Simulation summary

formula & space group & case & theory & remark & result \\
\hline
H$_2$O$_2$(ads) on Ir(111) with an initial acetylacetonate coverage of 3.1 per nm² & - & 1.61 nm² cell, acac: acetylacetonate & optB88-vdW//rev-vdW-DF2 & the same calculation in rev-vdW-DF2 missed its lab check on clean surfaces; the layer has a lower arrangement that the search missed; the search may have missed a lower arrangement of the layer; the clean surface's cell may differ in width; it binds differently on the clean surface & change in adsorption energy from the clean surface (positive if weaker) 0.15 eV \\
Bi solute atom at a CSL interface of Cu(111) and Ti(0001) & - & A = 0.66 nm² per solute, coincidence lattice of 4:3 surface meshes, azimuthal rotation 30°, Ti strained by -0.6% and -0.6% & RPBE & not checked against measurements; an idealized interface, with no sites tried inside the Ti & segregation energy from a substitutional site in bulk Cu (negative if bound) (most stable site) -0.42 eV \\
noncrystalline SiO$_2$ surface with 4.1 OH per 100 Å² & - & etch step (*O)2SiF2 + HCl(g) + NH3(g) → (*O)SiClF2 + *OH + NH3(g) (HCl breaking the Si-O back bond, with NH3 as the proton's relay; once the site has reacted with 1 HF), site: Si, initial bonds: F 1.57 Å, F 1.58 Å, O 1.60 Å, O 1.61 Å, bond broken: 1.61 Å, cell area: 1.45 nm² & HSE06-D3(BJ)//r2SCAN+rVV10 & r2SCAN+rVV10 missed its lab check on barriers; a higher saddle may lie on the way; a proton is already shared or passed in the adsorbed state; one patch of a glass that a learned potential made; one site of one small amorphous model; the saddle covers only a later part of the step; the surface is metastable, as it has a lower form & activation barrier (from the adsorbed state) 1.42 eV; overall barrier (largest rise from any state to a later one, desorption included) 1.99 eV \\
bare anatase TiO2(101) & - & reaction AlMe2(OiPr) → AlMe(OiPr)* + Me* (dissociative adsorption), 1.16 nm² cell & r2SCAN+rVV10 & - & zero-point correction to the activation barrier (from the adsorbed state) -0.04 eV; zero-point correction to the transition-state energy (relative to the separated reactants) 0.00 eV; zero-point correction to the adsorption energy before reaction 0.04 eV; zero-point correction to the reaction energy (from the separated reactants to the product) 0.01 eV \\
t-Hf$_{0.5}$Zr$_{0.5}$O$_2$ (space group P42/nmc) co-doped with 6.25% Al and 3.12% Ti on cation sites plus 1.56% compensating V_O per O site & - & no applied stress, one SQS realization with cell contents Zr$_{15}$Hf$_{14}$Al$_2$TiO$_{63}$ & DFT (PBEsol) & not checked against measurements; the tetragonal cell is distorted, and is tetragonal only on average & mean optical permittivity 5.24 \\
the aqueous cleavage of the Si-O bond of Si(OH)3-OGe(OH)3 (a cluster model of SiGe's oxide) by H2F3⁻ & - & 3 further explicit waters, etchant at 1 mol/L, associative path & ωB97M-V/SMD//B3LYP-D4 & this method missed its lab check & electronic energy of the reactant complex relative to the separated reactants -77.2 kJ/mol; electronic energy of the first transition state relative to the separated reactants (Si-F forms) -45.6 kJ/mol; electronic energy of the first intermediate relative to the separated reactants (adduct) -74.0 kJ/mol; electronic energy of the second transition state relative to the separated reactants (H transfer) -73.1 kJ/mol; electronic energy of the second intermediate relative to the separated reactants (adduct) -74.7 kJ/mol; electronic energy of the third transition state relative to the separated reactants (Si-O breaks and H transfer) -72.1 kJ/mol \\
adsorbate-free Cu (111) facet & - & C atom (bonded to 2 H and 2 C) of intact adsorbed (3-dimethylaminopropyl)dimethylindium, adsorbed at a surface density of 1.14 × 10¹⁴ per cm² & PBEsol ΔSCF on r2SCAN+rVV10 geometries & not checked against measurements; partly dissociated, with a bond stretched by over 18%; at best metastable, as a reacted form is lower & core-level C 1s binding-energy shift (relative to C bonded to 2 H and 2 C in gaseous InMe2(dmp), after adding the adsorbate-free surface's work function) -1.26 eV \\
wolfram & #223 & rhodium hopping between interstitial positions & r2SCAN meta-GGA & this method missed its lab check & energy of the highest saddle above the substitutional guest 7.27 eV \\
solid Fe(C8H13SeSi)(C5H5) (C8H13SeSi has SMILES C[Si](C)(C)[Se]c1ccc[cH-]1) & - & crystal of discrete molecules packed in Pnma, primitive cell of 4 f.u. & r2SCAN+rVV10//rev-vdW-DF2 & the same calculation in rev-vdW-DF2 missed its lab check on differences between like compounds & static sublimation energy (no vibrations) 114.3 kJ/mol; sublimation enthalpy at 298 K 109.3 kJ/mol \\
HF-mediated Si–O bond scission in the SiO$_2$ model cluster Si(OH)F$_2$-OSiH$_3$ in water & - & no further explicit waters, etchant at 1 mol/L, associative path & ωB97M-V/SMD//B3LYP-D4 & this method missed its lab check; the change with temperature is unreliable & Gibbs energy barrier at 80 °C (largest rise from the reactants or any minimum reached first) 101.5 kJ/mol; log10 of the Eyring rate per bond in s⁻¹ (80 °C, 1 mol/L of etchant) -2.1 \\
a-InGaZnO (In:Ga:Zn = 3:2:1) & - & O atom (bonded to 2 In and 1 Zn; to 2 In, 1 Ga and 1 Zn without the defect; 3.51 Å from the defect) at interstitial H (charge +1; as a hydroxyl; nearest metals Ga at 2.5 Å, In at 2.6 Å, In at 2.7 Å, In at 2.8 Å and In at 2.8 Å) & HSE06 on r2SCAN geometries & such values missed their lab check; a learned potential made the glass & quadrupole coupling C_Q of ¹⁷O 4.26 MHz \\
amorphous InGaZnO4 with 6.9 OH per nm² & - & band of the bend of OH bonded to Ga and In (the higher in wavenumber of 2 such; one mode per cell) at the reacting site before the step O-H* + HfCl4 → O-HfCl3* + HCl, 1.2 nm² cell & DFT (PBEsol) & such values missed their lab check in r2SCAN+rVV10; one small patch, and a learned potential made the glass & harmonic wavenumber 1073 cm-1 \\
rhombohedral perovskite lanthanum aluminum oxide & - & zirconium dopant on a lanthanum site (Zr$_{\mathrm{La}}$) & HSE06 hybrid DFT & less sure for a partly filled d or f shell; r2SCAN misplaces the host's 4f levels; a charge may not be stable; the host's gap may be too narrow; this method missed its lab check & transition level above valence band (0/-1) 5.41 eV; transition level below conduction band (0/-1) 0.07 eV \\
the gas-phase protolysis Sc(acac)3 + HCl → Sc(acac)2Cl + Hacac & - & Hacac: acetylacetone (enol), acac: acetylacetonate & transition-state theory with Eckart tunneling on ωB97M-V//ωB97X-D3(BJ) & this method missed its lab check on rates & log10 of the reaction probability per collision (100 °C, high-pressure limit) -5.8; log10 of the reaction probability per collision (200 °C, high-pressure limit) -5.6; log10 of the reaction probability per collision (300 °C, high-pressure limit) -5.5; log10 of the reaction probability per collision (400 °C, high-pressure limit) -5.4 \\
La-doped, O-deficient tetragonal HfO$_2$ (P42/nmc) with La on 6.25% of cation sites and compensating vacancies on 1.56% of O sites & - & film constrained in plane to the (111) net of the polar phase, biaxially strained by 0%, own lowest-energy orientation, alloy modeled by one Hf$_{30}$La$_2$O$_{63}$ SQS & r2SCAN meta-GGA & the same calculation in r2SCAN+rVV10 missed its lab check; the tetragonal cell is distorted, and is tetragonal only on average & energy relative to the polar Pca21 film 31.2 meV per formula unit \\
Ti(C$_6$H$_6$)$_2$(ads) → Ti(C$_6$H$_6$)(ads) + C$_6$H$_6$(ads) on Si-terminated TiSi$_2$(111) (C54 phase) precovered with 8.8×10¹⁴ Si atoms/cm² & - & A = 1.82 nm² & harmonic transition-state theory on rev-vdW-DF2 & this method missed its lab check on clean surfaces' barriers; the search may have missed a lower arrangement of the layer; DFT didn't follow the whole path; may be too fast, as any rise to the separated fragments isn't counted & log10 of the forward rate constant in s⁻¹ (200 °C) 5.0; log10 of the forward rate constant in s⁻¹ (300 °C) 6.8; log10 of the forward rate constant in s⁻¹ (400 °C) 8.0; log10 of the reaction probability per collision from the gas (300 °C) 0.0 \\
amorphous Ga2O3 & - & O atom (bonded to 3 Ga at 1.90 to 1.95 Å), defect-free, quenched sample 8 & HSE06 on r2SCAN geometries & such values missed their lab check; a learned potential made the glass & quadrupole coupling C_Q of ¹⁷O 6.27 MHz \\
a shorted capacitor of tetragonal (P4mm) PbTiO3 (001) between Al(001) electrodes & - & 16 cation planes thick, ending in TiO2 below and PbO above, fcc Al strained to fit the film, abrupt single-domain model, polarized away from the top interface, planes counted from the interface that the polarization points away from & r2SCAN+rVV10 & not checked against measurements; an electrode reconstructed & out-of-plane polar cation-anion offset in cation plane 13 0.25 Å; out-of-plane polar cation-anion offset in cation plane 14 0.14 Å; out-of-plane polar cation-anion offset in cation plane 15 0.15 Å; out-of-plane polar cation-anion offset in cation plane 16 -0.01 Å \\
third transition state in the aqueous cleavage of the Ge-O bond of Ge(GeH3)2(OH)-OGeH3 (a cluster model of germanium's native oxide) by H3PO4 & - & 3 further explicit waters, etchant at 1 mol/L, associative path; at this point: Ge-O breaks and 2 H transfers & ωB97M-V/SMD//B3LYP-D4 & - & Ge-O Wiberg bond order (bond to the leaving group) 0.11; intrinsic atomic orbital charge on the central Ge 0.87 e; intrinsic atomic orbital charge on the leaving O -0.81 e \\
aminated monoclinic HfO$_2$(001) (bridging NH$_2$: 3.8 nm⁻², bridging OH: 3.8 nm⁻²) & - & Hf atom (bonded to 4 N, and to O and N of the surface) of intact adsorbed Hf(NMe2)4, adsorbed at a surface density of 0.95 × 10¹⁴ per cm² & r2SCAN ΔSCF on r2SCAN+rVV10 geometries & its lab check passed, but had no case like this; the surface is metastable, as it has a lower form; at best metastable, as a reacted form is lower; less sure for a transition metal in a compound & core-level Hf 4f7/2 binding-energy shift (relative to the substrate's own line) -0.90 eV; initial-state part of the Hf 4f7/2 shift (relative to the substrate's own line) -0.86 eV; final-state (screening) part of the Hf 4f7/2 shift (relative to the substrate's own line) -0.04 eV \\
a-InGaZnO (In:Ga:Zn = 2:1:2) & - & O atom (bonded to 2 In and 2 Zn; 3.01 Å from the defect) at an O vacancy (charge +2; the missing O was bonded to 1 In, 1 Ga and 2 Zn; nearest metals Ga at 2.1 Å, Zn at 2.4 Å, In at 2.6 Å, Zn at 2.8 Å and In at 3.1 Å) & r2SCAN meta-GGA & such values missed their lab check; a learned potential made the glass; includes a lasting rearrangement of the glass & quadrupole coupling C_Q of ¹⁷O 2.17 MHz; field-gradient asymmetry η 0.39 \\
zinc-blende BP & F-43m & Gd on B's site, with the pure elements as reservoirs & rev-vdW-DF2 with HSE06 band edges & not converged with the cell's size; the guest's 4f shell is frozen; not checked against measurements & formation energy with Fermi level in mid gap 5.45 eV; most stable charge with Fermi level in mid gap 0.00 e \\
amorphous oxide of In and Zn in the atomic ratio 1:5 & - & O atom (neighbours Zn at 1.94 Å (which has 4 O), Zn at 1.95 Å (4 O), Zn at 2.09 Å (5 O), In at 2.15 Å (5 O)), melt-quench model no. 4, without defects & r2SCAN meta-GGA & not checked against measurements; a learned potential made the glass & initial-state O 1s binding-energy shift (relative to its element's mean in the defect-free film) -0.13 eV \\
Zr$_2$Al$_2$O$_7$ (amorphous) & - & reaction Al-O + HCl → Al-Cl + H-O of one molecule with one Al-O bond, 1.74 Å Al–O bond, the one site taken for a low TS, attacked Al neighbours 4 O, leaving O neighbours 2 Al and 1 Zr, 115° and 129° to the bond, FS & r2SCAN+rVV10 & a learned potential made the glass; other bonds change too; the molecule splits at another bond first; the attacked bond doesn't fully break & Bader charge of the attacked Al 2.49 e; Bader charge of the leaving O -1.50 e; Bader charge of the molecule's Cl -0.81 e; Bader charge of the transferred H 0.65 e \\
Pca2_1 Hf$_{0.5}$Zr$_{0.5}$O$_2$ (101) slab in vacuum (8 cation layers) & - & P$_s$ along c, interleaved Hf and Zr atomic layers, double-sided HF adsorption, 1 per side per 37 Å² cell & r2SCAN+rVV10 & not checked against measurements; it may have no barrier to the lower form; only metastable & change from the bulk in the spacing between cation layers 1 and 2 (counted from the polarization's positive face) -16.9 %; change from the bulk in the spacing between cation layers 2 and 3 (counted from the polarization's positive face) 6.8 %; change from the bulk in the spacing between cation layers 3 and 4 (counted from the polarization's positive face) -1.7 %; change from the bulk in the spacing between cation layers 4 and 5 (counted from the polarization's positive face) 2.3 %; change from the bulk in the spacing between cation layers 5 and 6 (counted from the polarization's positive face) 0.8 %; change from the bulk in the spacing between cation layers 6 and 7 (counted from the polarization's positive face) 4.7 % \\
bulk BP (F-43m) in which 1.56% of the phosphorus sites are occupied by carbon (impurity density 6.7×10²⁰ cm⁻³) & - & periodic dopants in charge state q = 0, undoped lattice parameters from r2SCAN, w/o SOC & TASK on r2SCAN geometries & the same calculation in HSE06 missed its lab check & calculated change in the band gap on doping (between the host-like band edges) -0.014 eV \\
the aqueous half-reaction [NiF(H2O)5]²⁺ + e⁻ ⇌ [NiF(H2O)5]⁺ & - & - & r2SCAN-D4/SMD//B3LYP-D4 with 12 explicit outer waters & the method's mean absolute error on like measurements is 0.30 V; a species may have a lower form & standard reduction potential vs SHE 1.95 V \\
Ta(110) bearing 0.8 terrace F per nm² & - & etch step *TaF2 + *F → TaF3(g) (the Ta is an adatom, and takes F from the terrace), cell area 1.23 nm² & rev-vdW-DF2//r2SCAN+rVV10 & not checked against measurements & reaction energy (to the adsorbed products, before desorption) 0.74 eV; reaction energy (to the adsorbed product in its lowest form found) 0.54 eV \\
amorphous oxide of Ga and Zn in the atomic ratio 1:2 & - & Ga atom (bonded to 4 O; 3.99 Å from the defect) at an O vacancy holding two H (charge +2; as one H on metal and a hydroxyl; the missing O was bonded to 2 Ga and 1 Zn; nearest metals Ga at 1.9 Å, Ga at 1.9 Å, Ga at 2.9 Å, Zn at 3.0 Å and Zn at 3.3 Å) & HSE06 on r2SCAN geometries & such values missed their lab check; a learned potential made the glass & quadrupole coupling C_Q of ⁷¹Ga -17.1 MHz \\
bilayer of BiTeCl (Te-Bi-Cl from the bottom) on BiTeCl (Cl-Bi-Te from the bottom) sliding from AcB CaB to AcB AbC stacking & - & stacking written from the bottom layer up, anion sites capitalized & HSE06-D3(BJ) on r2SCAN+rVV10 geometries & not checked against measurements & change in the electrostatic potential step (vacuum above minus below) 62.7 mV; switchable 2D polarization (half the magnitude of the change in the vertical dipole per area) 0.278 pC/m \\
amorphous In-Ga-Zn oxide (In:Ga:Zn = 2:1:1) & - & In atom (bonded to 5 O; 3.45 Å from the defect) at an O vacancy holding two H (charge 0; as two H on metals; the missing O was bonded to 3 In; nearest metals In at 1.9 Å, In at 2.1 Å, In at 2.3 Å, In at 3.1 Å and Ga at 3.4 Å) & LAK on r2SCAN geometries & such values missed their lab check, which had only other elements; a learned potential made the glass & quadrupole coupling C_Q of ¹¹⁵In -204 MHz \\
molybdenum & #229 & pair of substitutional tantalum (replacing molybdenum) and interstitial nitrogen atoms, supercell with 108 lattice sites & PBEsol on rescaled r2SCAN geometries & not checked against measurements & binding energy (of the most stable configuration found, positive if they attract) 0.237 eV \\